* orthorhombic SnSi2CGe2 (100) in Imm2, 5.6 Å thick layer: r2SCAN+rVV10 DOS within ~0.2 eV of E_F 0.269 states/eV per atom
* triclinic Ge5Si3 in P1, neutral V_Ge (site 10 of 10), Si-rich case, periodic cell with 32 atoms: RPBE (remark: doubtful: it includes the strain energy of another functional's geometry) formation energy E_f 2.07 eV
* trigonal CSi3 (11-20) in P3m1, 5.1 Å thick layer: PBE+D3(BJ) DOS within ~0.2 eV of E_F 0.478 states/eV per atom
* monoclinic TiSiN2O in Cc: PBEsol average electronic part of the relative permittivity 4.826, zero-frequency electronic refractive index (directional average) 2.197
* monoclinic GaAlSe3 (010) in Cm, 7.6 Å thick layer: PBEsol EA 4.37 eV
* trigonal Ag3LiCd2 in P-3m1: PBEsol DOS within ~0.4 eV of E_F 0.282 states/eV per atom, maximum zone-centre phonon frequency ω_max of the modelled cell 304.2 1/cm, intraband plasma frequency ω_p (isotropic average) 8.074 eV, unscreened plasma energy in the basal plane 8.003 eV, ω_p ∥ c 8.213 eV, orientation-averaged ρλ product 9.501 10⁻¹⁶ Ω m²
* Ta3Ti in Cmmm: PET-MAD-S 1.6 (machine-learned potential) enthalpy of formation 0.03 eV atom⁻¹
* trigonal VMo3N4 in P-3m1, Ti_V, 1/4 substitution: PBE DOS within ~0.4 eV of E_F 0.413 states/eV per atom
* tetragonal YSc3InN5 in I4mm: PBEsol lattice parameter a 3.256 Å, c-axis lattice parameter 22.91 Å
* trigonal SrMn2As2 in P-3m1, neutral V_As, (0001) biaxial strain ε = -1.6% (indexed on the ordered crystal's axes), 30 atoms per cell, elemental reference states: LDA (remark: doubtful: it includes the strain energy of another functional's geometry) formation energy E_f 4.00 eV
* monoclinic Co2CuAu3In6 in P2/m: SevenNet-0 (machine-learned potential) bulk modulus 84 GPa
* In4Te2SeS, freestanding sheet: HSE06 (remark: doubtful: it includes the strain energy of another functional's geometry) E_mix (reference: In2TeSe and In2TeS sheets of the same type) -0.458 meV atom⁻¹
* SnPtSe2S2, freestanding sheet: revPBE EA 4.53 eV
* W2Mo2Se3Te5 in P3m1, As substituting for Te (site 4 of 5), 6.67% As: LDA calculated energy gap between occupied and unoccupied states 0.000 eV
* alpha-Si3N4 in P31c, neutral N_i, N-rich case, periodic cell with 28 atoms: PBE (remark: doubtful: it includes the strain energy of another functional's geometry) formation energy E_f 5.30 eV
* HfTiO4 in Pnc2: PET-OMat-S (machine-learned potential) volume per atom 11.5 A^3/atom
* cubic Si7C in P-43m, neutral C_Si (next to 1 C), Si-rich case, periodic cell with 32 atoms: PBE formation energy E_f 0.50 eV
* monoclinic LaScY2O6 in Cm: PBEsol crystal density 5.674 g/cc, mean nearest-neighbour distance 2.192 Å, lattice parameter a 13.21 Å, unit cell dimension b 3.637 Å, c-axis lattice parameter 6.334 Å, lattice parameter β (conventional cell) 118.3 °
* trigonal PtSeTe (11-20) in P3m1, 7.8 Å thick layer: PET-OMAD-S (machine-learned potential) surface energy per unit area 1.00 J/m²
* monoclinic GeSi3O8 in C2, neutral V_Si (site 2 of 2), 24-atom supercell, referenced to the pure elements: LDA formation energy E_f 16.44 eV
* Sc3In5BAl3N12 in P31m: PBEsol m_h* (harmonic average over directions) 0.770 m_0, Hill-averaged shear modulus G_H 62.37 GPa, VRH-averaged elastic modulus E 165.6 GPa, elastic constant C11 259.8 GPa, elastic constant C12 117.2 GPa, elastic constant C13 108.2 GPa
* trigonal Ga6N5P in P3m1, neutral V_N (site 1 of 5), periodic cell with 36 atoms: r²SCAN mean outward relaxation of the nearest neighbours around the defect -0.068 Å, maximum displacement of a host atom from its unrelaxed position 0.175 Å
* rhombohedral CdGeP2 (11-20) in R3m, 8.0 Å thick layer: PBEsol EA 4.69 eV; vs measured: CdGeP2 (chalcopyrite, I-42d): electron affinity = 3.98 eV
* wurtzite AlN, neutral V_Al, in-plane strain: +2.4% biaxial, plane: (0001), cell size: 48 atoms, μ_N at the N-rich limit: PBEsol formation energy E_f 6.49 eV